Relaxed structures from a DFT study of the reaction N2H4 → NH2* + NH2* (dissociative adsorption) on bare Al(111)

They can include metastable forms and reference structures, such as a clean host or a free molecule. Learned potentials proposed many of the starting structures, and made any amorphous part.

A slab (Al64H4N2), relaxed in r2SCAN+rVV10 with the first 32 atoms held:
70
Lattice="11.281 0 0 -5.6405 9.7696 0 0 0 25" pbc="T T F"
Al 0 1.628 6
Al 2.82 1.628 6
Al 5.641 1.628 6
Al 8.461 1.628 6
Al -1.41 4.071 6
Al 1.41 4.071 6
Al 4.23 4.071 6
Al 7.051 4.071 6
Al -2.82 6.513 6
Al 0 6.513 6
Al 2.82 6.513 6
Al 5.641 6.513 6
Al -4.23 8.956 6
Al -1.41 8.956 6
Al 1.41 8.956 6
Al 4.23 8.956 6
Al 1.41 0.814 8.303
Al 4.23 0.814 8.303
Al 7.051 0.814 8.303
Al 9.871 0.814 8.303
Al 0 3.257 8.303
Al 2.82 3.257 8.303
Al 5.64 3.257 8.303
Al 8.461 3.257 8.303
Al -1.41 5.699 8.303
Al 1.41 5.699 8.303
Al 4.23 5.699 8.303
Al 7.051 5.699 8.303
Al -2.82 8.141 8.303
Al 0 8.141 8.303
Al 2.82 8.141 8.303
Al 5.641 8.141 8.303
Al 5.64 0 10.587
Al 8.46 0 10.585
Al 4.236 2.442 10.584
Al 7.05 2.443 10.586
Al 9.865 2.442 10.585
Al 1.41 2.46 10.595
Al -2.821 4.89 10.588
Al 0.017 4.872 10.606
Al 2.803 4.874 10.606
Al 5.641 4.89 10.589
Al -4.23 7.327 10.591
Al -1.414 7.323 10.588
Al 1.41 7.331 10.583
Al 4.236 7.325 10.586
Al -5.637 9.766 10.586
Al -2.823 9.763 10.584
Al -0.013 1.625 12.875
Al 2.832 1.621 12.867
Al 5.647 1.625 12.907
Al 8.451 1.626 12.905
Al -1.426 4.066 12.886
Al 4.244 4.067 12.889
Al 7.049 4.073 12.904
Al -2.825 6.519 12.909
Al 0 6.524 12.882
Al 2.824 6.53 12.875
Al 5.646 6.52 12.908
Al -4.23 8.955 12.907
Al -1.409 8.956 12.905
Al 1.41 8.964 12.904
Al 4.23 8.959 12.903
Al 1.414 4.058 13.133
N 1.414 4.157 15.225
H 0.537 4.577 15.534
H 2.136 4.814 15.518
H 0.904 2.3 15.704
H 2.486 2.569 15.734
N 1.599 2.963 16.052

A slab (Al64H4N2), relaxed in r2SCAN+rVV10 with the first 32 atoms held:
70
Lattice="11.281 0 0 -5.6405 9.7696 0 0 0 25" pbc="T T F"
Al 0 1.628 6
Al 2.82 1.628 6
Al 5.641 1.628 6
Al 8.461 1.628 6
Al -1.41 4.071 6
Al 1.41 4.071 6
Al 4.23 4.071 6
Al 7.051 4.071 6
Al -2.82 6.513 6
Al 0 6.513 6
Al 2.82 6.513 6
Al 5.641 6.513 6
Al -4.23 8.956 6
Al -1.41 8.956 6
Al 1.41 8.956 6
Al 4.23 8.956 6
Al 1.41 0.814 8.303
Al 4.23 0.814 8.303
Al 7.051 0.814 8.303
Al 9.871 0.814 8.303
Al 0 3.257 8.303
Al 2.82 3.257 8.303
Al 5.64 3.257 8.303
Al 8.461 3.257 8.303
Al -1.41 5.699 8.303
Al 1.41 5.699 8.303
Al 4.23 5.699 8.303
Al 7.051 5.699 8.303
Al -2.82 8.141 8.303
Al 0 8.141 8.303
Al 2.82 8.141 8.303
Al 5.641 8.141 8.303
Al 5.64 0 10.587
Al 4.236 2.442 10.584
Al 7.05 2.442 10.585
Al 9.867 2.441 10.579
Al 1.411 2.459 10.593
Al -2.821 4.891 10.588
Al 0.017 4.875 10.6
Al 2.803 4.873 10.605
Al 5.641 4.891 10.589
Al -4.23 7.328 10.592
Al -1.415 7.326 10.588
Al 1.411 7.33 10.584
Al 4.236 7.323 10.588
Al -5.636 9.764 10.585
Al -2.823 9.765 10.587
Al 2.82 9.769 10.586
Al -0.011 1.623 12.873
Al 2.834 1.624 12.873
Al 5.65 1.625 12.906
Al 8.454 1.625 12.901
Al -1.424 4.068 12.881
Al 4.246 4.066 12.883
Al 7.052 4.072 12.904
Al -2.825 6.519 12.91
Al -0.003 6.526 12.879
Al 2.82 6.522 12.881
Al 5.645 6.518 12.911
Al -4.23 8.955 12.909
Al -1.409 8.958 12.908
Al 1.411 8.962 12.905
Al 4.23 8.955 12.902
Al 1.4 4.053 13.127
N 1.452 4.173 15.238
H 1.703 2.211 15.435
H 2.336 4.647 15.433
H 0.701 4.805 15.509
N 1.295 2.958 15.997
H 1.837 3.029 16.853

A slab (Al64H4N2), relaxed in r2SCAN+rVV10 with the first 32 atoms held:
70
Lattice="11.281 0 0 -5.6405 9.7696 0 0 0 25" pbc="T T F"
Al 0 1.628 6
Al 2.82 1.628 6
Al 5.641 1.628 6
Al 8.461 1.628 6
Al -1.41 4.071 6
Al 1.41 4.071 6
Al 4.23 4.071 6
Al 7.051 4.071 6
Al -2.82 6.513 6
Al 0 6.513 6
Al 2.82 6.513 6
Al 5.641 6.513 6
Al -4.23 8.956 6
Al -1.41 8.956 6
Al 1.41 8.956 6
Al 4.23 8.956 6
Al 1.41 0.814 8.303
Al 4.23 0.814 8.303
Al 7.051 0.814 8.303
Al 9.871 0.814 8.303
Al 0 3.257 8.303
Al 2.82 3.257 8.303
Al 5.64 3.257 8.303
Al 8.461 3.257 8.303
Al -1.41 5.699 8.303
Al 1.41 5.699 8.303
Al 4.23 5.699 8.303
Al 7.051 5.699 8.303
Al -2.82 8.141 8.303
Al 0 8.141 8.303
Al 2.82 8.141 8.303
Al 5.641 8.141 8.303
Al 2.816 0.01 10.599
Al 1.427 2.449 10.608
Al 4.23 2.43 10.575
Al 7.051 2.443 10.588
Al 9.861 2.445 10.579
Al -2.82 4.89 10.595
Al 0.001 4.876 10.597
Al 2.804 4.884 10.582
Al 5.654 4.894 10.577
Al -4.226 7.329 10.596
Al -1.417 7.324 10.598
Al 1.404 7.326 10.6
Al 4.23 7.324 10.589
Al -0.002 9.764 10.601
Al 2.811 9.764 10.588
Al 5.636 9.761 10.58
Al -0.055 1.604 12.832
Al 4.275 4.088 12.812
Al 5.65 1.626 12.909
Al 8.441 1.619 12.908
Al -1.422 4.066 12.91
Al 7.065 4.078 12.907
Al -2.817 6.519 12.916
Al 0 6.503 12.927
Al 2.819 6.511 12.903
Al 5.652 6.525 12.91
Al 1.405 8.949 12.921
Al 4.213 8.942 12.91
Al -4.238 8.961 12.906
Al -1.417 8.964 12.928
Al 2.851 1.638 12.998
Al 1.386 4.066 12.997
N 2.349 2.178 15.128
N 1.886 3.555 15.115
H 1.535 1.583 15.285
H 2.7 4.152 15.264
H 3.024 2.023 15.877
H 1.211 3.724 15.862

A slab (Al64H4N2), relaxed in r2SCAN+rVV10 with the first 32 atoms held:
70
Lattice="11.281 0 0 -5.6405 9.7696 0 0 0 25" pbc="T T F"
Al 0 1.628 6
Al 2.82 1.628 6
Al 5.64 1.628 6
Al 8.461 1.628 6
Al -1.41 4.071 6
Al 1.41 4.071 6
Al 4.23 4.071 6
Al 7.051 4.071 6
Al -2.82 6.513 6
Al 0 6.513 6
Al 2.82 6.513 6
Al 5.64 6.513 6
Al -4.23 8.956 6
Al -1.41 8.956 6
Al 1.41 8.956 6
Al 4.23 8.956 6
Al 1.41 0.814 8.303
Al 4.23 0.814 8.303
Al 7.051 0.814 8.303
Al 9.871 0.814 8.303
Al 0 3.257 8.303
Al 2.82 3.257 8.303
Al 5.64 3.257 8.303
Al 8.461 3.257 8.303
Al -1.41 5.699 8.303
Al 1.41 5.699 8.303
Al 4.23 5.699 8.303
Al 7.051 5.699 8.303
Al -2.82 8.141 8.303
Al 0 8.141 8.303
Al 2.82 8.141 8.303
Al 5.64 8.141 8.303
Al 2.821 0.02 10.605
Al 8.461 0.001 10.587
Al -1.411 2.448 10.588
Al 1.426 2.433 10.6
Al 4.216 2.433 10.593
Al 7.053 2.447 10.587
Al -2.821 4.884 10.592
Al -0.006 4.883 10.588
Al 2.819 4.89 10.579
Al 5.647 4.884 10.585
Al -4.224 7.325 10.588
Al -1.415 7.323 10.589
Al 1.41 7.328 10.586
Al 4.231 7.328 10.587
Al 0.003 9.765 10.584
Al 5.638 9.768 10.585
Al -0.012 1.624 12.88
Al 5.649 1.618 12.873
Al 8.459 1.625 12.907
Al -1.417 4.071 12.909
Al 1.407 4.084 12.88
Al 4.229 4.084 12.872
Al 7.052 4.068 12.908
Al -2.821 6.505 12.911
Al 0.001 6.511 12.903
Al 2.821 6.522 12.902
Al 5.643 6.513 12.903
Al -1.4 8.943 12.882
Al 1.416 8.95 12.905
Al -4.237 8.952 12.882
Al 4.225 8.952 12.905
Al 2.828 1.647 13.127
N 2.763 1.536 15.237
H 2.83 0.534 15.429
H 4.562 2.362 15.424
H 1.832 1.839 15.515
N 3.718 2.308 15.994
H 3.953 1.804 16.843

A slab (Al64H4N2), relaxed in r2SCAN+rVV10 with the first 32 atoms held:
70
Lattice="11.281 0 0 -5.6405 9.7696 0 0 0 25" pbc="T T F"
Al 0 1.628 6
Al 2.82 1.628 6
Al 5.641 1.628 6
Al 8.461 1.628 6
Al -1.41 4.071 6
Al 1.41 4.071 6
Al 4.23 4.071 6
Al 7.051 4.071 6
Al -2.82 6.513 6
Al 0 6.513 6
Al 2.82 6.513 6
Al 5.641 6.513 6
Al -4.23 8.956 6
Al -1.41 8.956 6
Al 1.41 8.956 6
Al 4.23 8.956 6
Al 1.41 0.814 8.303
Al 4.23 0.814 8.303
Al 7.051 0.814 8.303
Al 9.871 0.814 8.303
Al 0 3.257 8.303
Al 2.82 3.257 8.303
Al 5.64 3.257 8.303
Al 8.461 3.257 8.303
Al -1.41 5.699 8.303
Al 1.41 5.699 8.303
Al 4.23 5.699 8.303
Al 7.051 5.699 8.303
Al -2.82 8.141 8.303
Al 0 8.141 8.303
Al 2.82 8.141 8.303
Al 5.641 8.141 8.303
Al 0.023 9.756 10.547
Al 1.446 2.422 10.574
Al 7.063 2.437 10.565
Al 9.857 2.449 10.551
Al -0.013 4.894 10.552
Al 2.853 4.861 10.601
Al 5.643 4.868 10.599
Al 8.454 4.888 10.585
Al -4.215 7.333 10.599
Al -1.399 7.319 10.565
Al 1.435 7.308 10.584
Al 4.258 7.311 10.609
Al -5.603 9.753 10.601
Al 2.849 9.757 10.584
Al 2.804 0.028 10.717
Al 4.198 2.442 10.718
Al 5.741 1.536 12.821
Al -0.074 1.709 12.768
Al 1.303 4.094 12.769
Al -1.281 8.913 12.821
Al 8.469 1.622 12.887
Al -1.469 4.104 12.878
Al 7.041 4.053 12.894
Al -2.813 6.528 12.894
Al 0.008 6.508 12.888
Al 2.845 6.477 12.907
Al 5.655 6.503 12.942
Al 1.493 8.907 12.896
Al 4.273 8.95 12.907
Al 4.26 4.07 13.078
Al -4.216 8.93 13.077
Al 2.898 1.583 13.396
N 2.015 0.268 14.62
N 3.595 3.004 14.621
H 1.253 0.645 15.182
H 2.888 3.477 15.184
H 4.332 2.697 15.255
H -2.991 9.553 15.254

A slab (Al64H4N2), relaxed in r2SCAN+rVV10 with the first 32 atoms held:
70
Lattice="11.281 0 0 -5.6405 9.7696 0 0 0 25" pbc="T T F"
Al 0 1.628 6
Al 2.82 1.628 6
Al 5.641 1.628 6
Al 8.461 1.628 6
Al -1.41 4.071 6
Al 1.41 4.071 6
Al 4.23 4.071 6
Al 7.051 4.071 6
Al -2.82 6.513 6
Al 0 6.513 6
Al 2.82 6.513 6
Al 5.641 6.513 6
Al -4.23 8.956 6
Al -1.41 8.956 6
Al 1.41 8.956 6
Al 4.23 8.956 6
Al 1.41 0.814 8.303
Al 4.23 0.814 8.303
Al 7.051 0.814 8.303
Al 9.871 0.814 8.303
Al 0 3.257 8.303
Al 2.82 3.257 8.303
Al 5.64 3.257 8.303
Al 8.461 3.257 8.303
Al -1.41 5.699 8.303
Al 1.41 5.699 8.303
Al 4.23 5.699 8.303
Al 7.051 5.699 8.303
Al -2.82 8.141 8.303
Al 0 8.141 8.303
Al 2.82 8.141 8.303
Al 5.641 8.141 8.303
Al -0.017 4.91 10.542
Al 7.056 7.296 10.547
Al 0.014 0.021 10.598
Al 2.825 0.036 10.592
Al 5.635 0.003 10.586
Al 8.478 0.004 10.592
Al -1.39 2.441 10.583
Al 7.067 2.446 10.559
Al -2.816 4.884 10.582
Al 2.839 4.887 10.575
Al 5.642 4.875 10.582
Al -1.418 7.34 10.592
Al 1.403 7.344 10.587
Al 4.241 7.326 10.592
Al 1.447 2.409 10.714
Al 4.194 2.456 10.716
Al 1.308 4.242 12.746
Al 5.748 1.586 12.823
Al -4.214 8.814 12.761
Al 8.519 1.616 12.904
Al 7.076 4.043 12.876
Al -1.423 4.08 12.89
Al -2.804 6.484 12.887
Al 2.836 6.545 12.9
Al 5.643 6.469 12.896
Al -0.052 6.616 12.904
Al 4.254 8.948 12.895
Al 1.426 8.952 12.905
Al -1.462 9.06 12.948
Al -0.014 1.645 13.025
Al 4.27 4.124 13.025
Al 2.834 1.728 13.47
N 1.184 1.531 14.592
N 3.691 3.135 14.623
H 1.107 0.658 15.11
H 4.459 2.813 15.209
H 3.051 3.66 15.218
H 1.038 2.289 15.258

A slab (Al64H4N2), relaxed in r2SCAN+rVV10 with the first 32 atoms held:
70
Lattice="11.281 0 0 -5.6405 9.7696 0 0 0 25" pbc="T T F"
Al 0 1.628 6
Al 2.82 1.628 6
Al 5.64 1.628 6
Al 8.461 1.628 6
Al -1.41 4.071 6
Al 1.41 4.071 6
Al 4.23 4.071 6
Al 7.051 4.071 6
Al -2.82 6.513 6
Al 0 6.513 6
Al 2.82 6.513 6
Al 5.64 6.513 6
Al -4.23 8.956 6
Al -1.41 8.956 6
Al 1.41 8.956 6
Al 4.23 8.956 6
Al 1.41 0.814 8.303
Al 4.23 0.814 8.303
Al 7.051 0.814 8.303
Al 9.871 0.814 8.303
Al 0 3.257 8.303
Al 2.82 3.257 8.303
Al 5.64 3.257 8.303
Al 8.461 3.257 8.303
Al -1.41 5.699 8.303
Al 1.41 5.699 8.303
Al 4.23 5.699 8.303
Al 7.051 5.699 8.303
Al -2.82 8.141 8.303
Al 0 8.141 8.303
Al 2.82 8.141 8.303
Al 5.64 8.141 8.303
Al 5.617 9.756 10.546
Al 4.195 2.422 10.572
Al 7.065 2.449 10.552
Al 9.858 2.437 10.565
Al -2.814 4.888 10.585
Al -0.003 4.868 10.6
Al 2.786 4.861 10.601
Al 5.653 4.894 10.551
Al -1.426 7.333 10.6
Al 1.382 7.311 10.61
Al 4.205 7.308 10.584
Al 7.04 7.319 10.565
Al -0.037 9.752 10.6
Al 2.791 9.758 10.584
Al 2.836 0.03 10.719
Al 1.443 2.441 10.719
Al -0.105 1.535 12.821
Al 5.711 1.708 12.767
Al 4.336 4.093 12.767
Al -4.364 8.911 12.821
Al 8.449 1.622 12.888
Al -1.402 4.053 12.893
Al 7.107 4.102 12.878
Al -2.831 6.527 12.894
Al -0.018 6.502 12.944
Al 2.792 6.475 12.908
Al 5.63 6.507 12.889
Al 1.364 8.948 12.908
Al 4.144 8.905 12.898
Al 1.379 4.065 13.076
Al -1.43 8.93 13.077
Al 2.738 1.578 13.397
N 3.623 0.266 14.622
N 2.044 3.002 14.621
H 4.386 0.643 15.184
H 2.752 3.474 15.181
H 1.308 2.696 15.256
H -2.65 9.55 15.257
